Calculated properties

Crystal; Symmetry; System; Method; Result
Ce1 O8 Sr6; Fm3̄m; -; r2SCAN + spin-orbit coupling; "spin splitting of the valence band 0.00 meV; valence-band spin-splitting constant 0.00 eV Å; conduction-electron spin splitting 0.00 meV; linear spin-splitting coefficient of the conduction band 0.00 eV Å"
Ir2 Ti2 Y1; I4/mmm; -; DFT-r2SCAN; "elastic constant C11 189 GPa; elastic constant C12 140 GPa; elastic constant C13 130 GPa; elastic constant C33 231 GPa; elastic constant C44 31.8 GPa; elastic constant C66 58.8 GPa"
C₁₄H₁₃N₃O₃S; P2₁; -; r2SCAN+rVV10; "effective mass of electrons along the crystallographic b axis 1.9 mₑ; effective mass of electrons along the crystallographic a axis 26 mₑ"
Ba2 Cu1 F14 Sb2 Zn1; C2/c; -; DFT-r2SCAN; "shortest Cu–F bond length 1.87 angstrom; shortest Zn–F bond length 1.90 angstrom; shortest Sb–F bond length 2.02 angstrom; shortest Ba–F bond length 2.55 angstrom"
Mn12Ge4N3; P4/m; -; DFT-r2SCAN; "Mn-3d N(E_F) per eV per Mn atom 0.61; Ge-4s N(E_F) per eV per Ge atom 0.023; Ge-4p N(E_F) per eV per Ge atom 0.32; N-2p N(E_F) per eV per N atom 0.11"
Cu1 Pt1 Rh6; C2/m; -; DFT-r2SCAN; "N(E_F) including spin-orbit coupling 1.16 per eV per atom; cohesive energy per atom with spin-orbit coupling (SOC) 5.07 eV/atom"
In1 Sn3 Y4; Pmm2; Sn-119 Moessbauer spectrometry; DFT-r2SCAN; average isomer shift relative to CaSnO₃ or SnO₂ 1.86 mm/s
Cu2 Pd8 Ti1; C2/m; -; DFT-r2SCAN; "modulus of the copper nuclear quadrupole coupling e²Qq/h 3.48 MHz; position of the highest-frequency peak in the copper NQR spectrum 1.81 MHz"